Computed values

With HISS, we obtain for a substitutional fluorine impurity (F_O) in an amorphous oxide of In and Zn in the atomic ratio 1:5 (on O site, pre-defect bond distances to Zn/In/In = 1.94/2.09/2.25 Å, E_C − E_F = 0, w.r.t. ½F2 and ½O2) (remark: a learned potential made the glass; not checked against measurements; one site in one model; may include the glass's own relaxation) a formation energy (charge +1) of -1.17 eV.

Calculations on a single gas-phase pair of neutral Cl and Hg atoms (lowest-energy state found, with respect to the isolated atoms) with scalar-relativistic Hartree-Fock (remark: not checked against measurements) yield an interaction energy (0.7 Å apart) of 649.1 eV, an interaction energy (0.8 Å apart) of 391.3 eV, an interaction energy (0.9 Å apart) of 240.5 eV, an interaction energy (1 Å apart) of 152.3 eV, an interaction energy (1.1 Å apart) of 99.03 eV and an interaction energy (1.2 Å apart) of 65.47 eV.